{"compound": "oxygen vacancy (V_O) in low-density amorphous InGaZnO4 (ρ = 5.53 g/cm³)", "system": "168-atom sample no. 4, Fermi level at the conduction band minimum, against ½O2", "method": "r²SCAN", "remark": "a learned potential made the glass; not checked against measurements", "defect formation energy at the lowest-energy site, q = 0 [eV]": 2.45}